DFT results

r²SCAN gives ZrNi2As [P63/mmc] an elastic shear modulus of 71.6 GPa, a Young's modulus of 189 GPa, a Poisson's coefficient ν of 0.32, a crystallographic density D_x of 8.28 g/cc, a bulk modulus of 174 GPa and an A^U of 0.17.
r²SCAN predicts that La₂Co₄Ge₃As [P4mm] has an elastic shear modulus of 62.6 GPa, a Young's modulus of 158 GPa, a Poisson's coefficient ν of 0.26, a crystallographic density D_x of 7.78 g/cc, a bulk modulus of 108 GPa and an A^U of 0.28.
r²SCAN predicts that WPd4Au [Pmmm] has an elastic shear modulus of 76.4 GPa, a Young's modulus of 204 GPa, a Poisson's coefficient ν of 0.34, a crystallographic density D_x of 14.6 g/cc, a bulk modulus of 207 GPa and an A^U of 0.66.
r2SCAN+rVV10 gives Sr₅Se₇ [P-1] an elastic shear modulus of 16.8 GPa, a Young's modulus of 43.8 GPa, a Poisson's coefficient ν of 0.31, a crystallographic density D_x of 4.37 g/cc, a bulk modulus of 36.4 GPa and an A^U of 0.67.
r²SCAN gives beta-barium hexafluorozirconate an elastic shear modulus of 27.1 GPa, a Young's modulus of 71.2 GPa, a Poisson's coefficient ν of 0.32, a crystallographic density D_x of 4.74 g/cc, a bulk modulus of 54.5 GPa and an A^U of 4.3.
r2SCAN+rVV10 predicts that Bi₃InTe₆ [R3m] has an elastic shear modulus of 10.0 GPa, a Young's modulus of 27.0 GPa, a Poisson's coefficient ν of 0.35, a crystallographic density D_x of 7.35 g/cc, a bulk modulus of 27.7 GPa and an A^U of 1.1.
r²SCAN gives TbRh₂B₂C [I4/mmm] an elastic shear modulus of 56.1 GPa, a Young's modulus of 155 GPa, a Poisson's coefficient ν of 0.38, a crystallographic density D_x of 8.99 g/cc, a bulk modulus of 215 GPa and an A^U of 2.3.
r²SCAN gives Ag(O₂)F [C222₁] an elastic shear modulus of 6.2 GPa, a Young's modulus of 17.0 GPa, a Poisson's coefficient ν of 0.38, a crystallographic density D_x of 4.57 g/cc, a bulk modulus of 22.3 GPa and an A^U of 4.5.
r²SCAN gives Sr₂Au₃Sn₆ [P-62m] an elastic shear modulus of 15.9 GPa, a Young's modulus of 43.7 GPa, a Poisson's coefficient ν of 0.38, a crystallographic density D_x of 8.25 g/cc, a bulk modulus of 59.3 GPa and an A^U of 0.50.
r²SCAN gives Zr₂AgAu [Pmma] an elastic shear modulus of 55.6 GPa, a Young's modulus of 146 GPa, a Poisson's coefficient ν of 0.31, a crystallographic density D_x of 10.2 g/cc, a bulk modulus of 127 GPa and an A^U of 0.67.
r2SCAN+rVV10 gives Bi(HSeO3)(SeO3) [Cc] an elastic shear modulus of 18.7 GPa, a Young's modulus of 45.5 GPa, a Poisson's coefficient ν of 0.22, a crystallographic density D_x of 5.45 g/cc, a bulk modulus of 24.4 GPa and an A^U of 1.4.
r²SCAN gives Sr₄AgZn₃ [Pmm2] an elastic shear modulus of 10.0 GPa, a Young's modulus of 26.6 GPa, a Poisson's coefficient ν of 0.34, a crystallographic density D_x of 4.31 g/cc, a bulk modulus of 26.5 GPa and an A^U of 0.65.